{"compound": "spinel cadmium gallate", "method": "HSE06", "V/N [Å³/atom]": 11.4}